Simulation summary

| formula | system | method | remark | electron affinity [eV] |
|---|---|---|---|---|
| HfNI | nanosheet | HSE06@PBE | - | 3.64 |
| Ga6Te3Se2S | nanosheet | PBE+D3(BJ) | doubtful | 4.24 |
| HgZnCl4 | sheet, on the lattice of HgZnBr4 | PBE | - | 5.22 |
| MoSe2 | nanosheet, same cell size and shape as MoS2 | revPBE+SOC | - | 3.65 |